formula & symmetry & system & theory & remark & result & experiment \\
\hline
orthorhombic KGaH₂ & Cmcm, No. 63 & - & hybrid DFT (HSE06) & doubtful: it includes the strain energy of another functional's geometry & enthalpy of formation -0.3 eV per atom & - \\
tetragonal Cs₂InCl₅ & I4mm, No. 107 & - & SG4 & - & Voigt–Reuss–Hill shear modulus 3.58 GPa; Young's modulus E in the Hill approximation 9.33 GPa; C11 12.28 GPa; C12 5.06 GPa; C13 5.98 GPa; C33 12.25 GPa & - \\
Zr3PtNiAuZn3 & P3 & Sc substituting for Zr, 1 in 9 & DFT (r2SCAN) & - & unit cell dimension a 7.142 Å; lattice parameter c 3.458 Å; mean dopant–neighbour distance over the 11 closest atoms 2.917 Å; per-atom volume change ΔV/V0 -0.087 % & - \\
trigonal NbCoTe₂ & P3m1, No. 156 & neutral vacancy on the Nb sublattice, 36-atom cell, μi = μi(pure element) & vdW-DF2 & doubtful: it includes the strain energy of another functional's geometry & defect formation energy 1.9 eV & - \\
rhombohedral BaPdCuGa(11-20) slab & R3m, No. 160 & slab thickness = 8.7 Å & DFT (r2SCAN) & - & nearest-neighbor distance averaged over all atoms 2.656 Å; distance between the top and bottom atomic planes of the slab 7.381 Å; minimum atomic pair distance r_min 2.465 Å & - \\
tetragonal LaPdAuGe₂(100) slab & P4/nmm, No. 129 & slab thickness = 6.6 Å & hybrid DFT (HSE06) & - & calculated E_gap 0.0 eV & - \\
triclinic PtCu₆ & P-1, No. 2 & - & GFN1-xTB (tight binding) & - & volume 14 Å³/atom & - \\
orthorhombic V₆CrRu₅ & Immm, No. 71 & - & DFT-PBEsol & - & volume 13 Å³/atom & - \\
tetragonal AuCu₂Zn(100) slab & I-4m2, No. 119 & slab thickness = 7.5 Å & hybrid DFT (HSE06) & - & electronic DOS in a window of about ±0.2 eV centered on the Fermi energy 0.244 states/eV per atom & - \\
trigonal Rb₂LiRhBr₆(10-10) slab & P-3m1, No. 164 & slab thickness = 18.9 Å & hybrid DFT (HSE06) & - & calculated E_gap 3.1 eV & - \\
layered antiperovskite Na₄OI₂(100) slab & - & slab thickness = 6.9 Å & DFT-PBEsol & - & valence band maximum below the vacuum level 4.4 eV & - \\
rhombohedral AlSnS₂ & R-3m, No. 166 & neutral vacancy on the S sublattice, 28-atom cell, μi = μi(pure element) & PET-OMAD-S (machine-learned potential) & - & defect formation energy 1.4 eV & - \\
monoclinic gallium sesquiselenide & - & - & OFR2 & doubtful: it includes the strain energy of another functional's geometry & enthalpy of formation -0.6 eV per atom & Ga2Se3 (phase not stated): formation enthalpy -406 kJ/mol (298 K, emf cell) \\
Ta2MnRu & P4/mmm & (110) surface, 8.7 Å film & optPBE-vdW & - & electronic DOS in a window of about ±0.2 eV centered on the Fermi energy 0.684 states/eV per atom; maximum local spin moment 0.000 Bohr magnetons & - \\
tetragonal La₂ScTe₂S₂ & I4/mmm, No. 139 & neutral Te on the S site, cell size N_atoms = 35 & r²SCAN+SOC & - & electronic DOS in a window of about ±0.4 eV centered on the Fermi energy 0.704 states/eV per atom & - \\
cubic TiPdNiSn(110) slab & F-43m, No. 216 & slab thickness = 6.6 Å & r²SCAN-L & - & electronic DOS in a window of about ±0.2 eV centered on the Fermi energy 0.958 states/eV per atom & - \\
monoclinic ScAu₈Ag₂(100) slab & C2/m, No. 12 & slab thickness = 21.4 Å & DFT (r2SCAN) & - & work function φ 4.3 eV & - \\
tetragonal NiCo₂O₄ (nickel cobalt oxide) & I4₁/amd, No. 141 & Al-for-Ni substitution, 1-in-4 replacement & vdW-DF & doubtful: it includes the strain energy of another functional's geometry & substitutional energy -4.6 eV & - \\
chalcopyrite ZnSnP2 & I-42d & - & AM05 & - & calculated largest gap near EF 0.836 eV; calculated E_LUMO − E_HOMO 0.836 eV & band gap 1.66 eV (298 K, direct) \\
cubic SnPo(110) slab & F-43m, No. 216 & slab thickness = 7.6 Å & hybrid DFT (HSE06) & - & calculated E_gap 0.7 eV & - \\
tetragonal ordered InP₀.₅Sb₀.₅(110) slab & I-42d, No. 122 & slab thickness = 6.6 Å & r²SCAN+D3(BJ) & - & surface energy σ 0.7 J/m² & - \\
ScRh2Ni & P4/mmm & Fe substituting for Rh, 1 in 16 & DFT (r2SCAN) & - & electronic DOS in a window of about ±0.4 eV centered on the Fermi energy 0.937 states/eV per atom; near-EF spin polarization 3.19 %; net spin magnetic moment per cell 4.253 Bohr magnetons; maximum local spin moment 3.246 Bohr magnetons & - \\
cubic Rh₃Bi₂S₂ & I2₁3, No. 199 & - & DFT (r2SCAN) & - & unit cell dimension a 8.262 Å & - \\
TaAsO5 & P4/n & (100) surface, 10.0 Å film & DFT-PBEsol & - & calculated E_gap 2.3 eV & - \\